r2SCAN+rVV10 predicts that KMgZnBr₅ (space group C2/c) has a computed energy gap of 4.15 eV. r2SCAN+rVV10 predicts that C10H8Br2Cl2CuN2 (space group P21/c) has a volume per atom of 12.8 Å³ per atom. r2SCAN+rVV10 predicts that AgIn₃Bi (space group P2₁/m) has a 4d-projected local density of states at the Fermi level per eV per silver atom of 0.048, a 5s-projected local density of states at the Fermi level per eV per indium atom of 0.11, a 5p-projected local density of states at the Fermi level per eV per indium atom of 0.31, a 6s-projected local density of states at the Fermi level per eV per bismuth atom of 0.035 and a 6p-projected local density of states at the Fermi level per eV per bismuth atom of 0.53. HSE06 hybrid DFT gives Rb₂SnI₂Br₄ (space group I4/m) a computed smallest direct band-gap energy E_g,dir of 1.89 eV, a bandgap calculated with spin–orbit coupling (SOC) of 1.70 eV and a computed E_g^dir (with SOC) of 1.70 eV. r2SCAN meta-GGA predicts that Li₃Nb₆O₁₁ (space group P-3m1) has a net magnetic moment μ of 0.15 Bohr magnetons per atom. r2SCAN meta-GGA gives Ba3Te2O9 (space group P63/mmc) a compression modulus of 76 GPa. r2SCAN+rVV10 predicts that the 151Eu Mössbauer effect in CH₃EuO₇S (space group P4₃) has a Eu isomer shift δ (vs. EuF₃) of 0.4 mm/s. r2SCAN meta-GGA gives MgIn₂Ga₃ (space group C2/c) a principal EFG component V_zz at the Mg site of 0.84 ×10²¹ V/m², a (V_xx − V_yy)/V_zz at the Mg site of 0.13, a modulus of the magnesium nuclear quadrupole coupling e²Qq/h of 4.03 MHz, a position of the highest-frequency peak in the magnesium NQR spectrum of 1.21 MHz, a principal EFG component V_zz at the In site of -3.72 ×10²¹ V/m² and a (V_xx − V_yy)/V_zz at the In site of 0.51. r2SCAN+rVV10 predicts that Cs₃PmBi₂Te₆ (space group C2/m) has a density-of-states mass of conduction electrons of 0.76 m_0, an effective density of states for electrons at T = 300 K of 1.7e+19 cm^-3, a CB1–CB2 separation of 0.34 eV, a hole effective mass of 1.2 m_0, a hole density-of-states effective mass of 4.0 m_0 and a 300 K effective density of valence-band states N_V of 2e+20 cm^-3. r2SCAN meta-GGA predicts that Sc2RhAl (space group P4/mmm) has a modulus of rigidity (G) of 39.6 GPa, a modulus of elasticity of 106 GPa, a Poisson ratio of 0.33, a theoretical density of 5.08 g/cm3, a bulk modulus −V(∂P/∂V) of 104 GPa and a universal anisotropy factor A_U of 3.0. r2SCAN meta-GGA predicts that Ba2Pt3AuGe4 (space group P-4m2) has a worst-axis ρ_0λ of 39.2 ×10⁻¹⁶ Ω m². r2SCAN meta-GGA predicts that NaAlB₁₄ (space group Imma) has a principal EFG component V_zz at the Na site of 1.09 ×10²¹ V/m², a (V_xx − V_yy)/V_zz at the Na site of 0.28, a modulus of the sodium nuclear quadrupole coupling e²Qq/h of 2.75 MHz, a position of the highest-frequency peak in the sodium NQR spectrum of 1.39 MHz, a principal EFG component V_zz at the Al site of 4.93 ×10²¹ V/m² and a (V_xx − V_yy)/V_zz at the Al site of 0.91. r2SCAN meta-GGA gives Sr3Au2Ga3 (space group Cmcm) an Au 5d PDOS per atom integrated over occupied states of 9.7, a gold 5d band centre (filled states only, Fermi level at zero) of -4.81 eV, a Ga 4s PDOS per atom integrated over occupied states of 1.5, a gallium 4s band centre (filled states only, Fermi level at zero) of -6.09 eV, a Ga 4p PDOS per atom integrated over occupied states of 2.8 and a gallium 4p band centre (filled states only, Fermi level at zero) of -1.88 eV. r2SCAN+rVV10 gives C₁₅H₁₇ClCuN₂O₂ (space group P-1) a principal EFG component V_zz at the Cu site of -3.52 ×10²¹ V/m², a (V_xx − V_yy)/V_zz at the Cu site of 0.71, a modulus of the copper nuclear quadrupole coupling e²Qq/h of 18.7 MHz, a position of the highest-frequency peak in the copper NQR spectrum of 10.1 MHz, a principal EFG component V_zz at the Cl site of 12.0 ×10²¹ V/m² and a (V_xx − V_yy)/V_zz at the Cl site of 0.24. r2SCAN+rVV10 predicts that Tl3LaY2Se6 (space group C2/m) has a computed smallest direct band-gap energy E_g,dir of 1.99 eV and a bandgap calculated with spin–orbit coupling (SOC) of 1.55 eV. r2SCAN meta-GGA gives La2Ag (space group I4/mmm) an avg. Bader charge (La) of 0.72 e and an avg. Bader charge (Ag) of -1.42 e. r2SCAN meta-GGA predicts that HfCuGe₂ (space group P4/nmm) has a worst-axis ρ_0λ of 20.8 ×10⁻¹⁶ Ω m². r2SCAN meta-GGA gives Ti₅CrFe₄ (space group P4/mmm) a N(E_F) of 0.43 per eV per atom. HSE06 hybrid DFT predicts that K₅OBr₂Cl (space group Immm) has a computed energy gap of 2.48 eV. r2SCAN meta-GGA gives Sc₄NiIr₃ (space group I4/mmm) a plasma energy of 3.67 eV, a root mean square (RMS) electron velocity on the Fermi surface of 4.61 ×10⁵ m/s, a resistivity–mean free path product (ρλ) of 18.3 ×10⁻¹⁶ Ω m², a lowest Drude plasma frequency of 3.22 eV, a largest intraband plasma frequency of 4.43 eV and a resistivity scaling figure of merit ρλ for the best axis of 14.6 ×10⁻¹⁶ Ω m². r2SCAN+rVV10 gives C₉H₁₇Cl₄N₃O₅Pt (space group P-1) an avg. Bader vol. (N) of 10.3 Å³, an avg. Bader vol. (H) of 4.3 Å³, an avg. Bader vol. (Pt) of 13.9 Å³, an avg. Bader vol. (C) of 9.4 Å³, an avg. Bader vol. (O) of 16.5 Å³ and an avg. Bader vol. (Cl) of 29.7 Å³. r2SCAN meta-GGA gives BaPtUO₆ (space group P-31c) a volume per atom of 16.5 Å³ per atom. r2SCAN meta-GGA predicts that Ni₃Co₃S₈ (space group R-3m) has a L* of 77, a CIE a* of -2, a b* of 2 and a metric chroma C*_ab of 3. r2SCAN meta-GGA gives ZrTaRu₂ (space group Fm-3m) a Zr 4d PDOS per atom integrated over occupied states of 2.9, a zirconium 4d band centre (filled states only, Fermi level at zero) of -3.57 eV, a Ta 5d PDOS per atom integrated over occupied states of 3.7, a tantalum 5d band centre (filled states only, Fermi level at zero) of -3.54 eV, a Ru 4d PDOS per atom integrated over occupied states of 7.3 and a ruthenium 4d band centre (filled states only, Fermi level at zero) of -3.47 eV.